crystal & system & method & remark & shortest distance from the molecule's Hf to an inhibitor's N [Å] & vertical distance of the precursor's Hf above the undisturbed layer's highest heavy atom [Å] & q$_{Bader}$ of the adsorbed molecule [e] \\
\hline
amorphous SiO2 with 4.1 OH per nm² & tetraisopropoxohafnium adsorbed on a full inhibitor layer of bis(dimethylamino)dimethylsilane (bound by SiMe2(NMe2)2 + H* → SiC4H12N* + C2H7N; 2.1 per nm²), 1.45 nm² cell & r²SCAN+rVV10 & one patch of a glass that a learned potential made; the slab has a lower form & 2.53 & 2.3 & -0.05 \\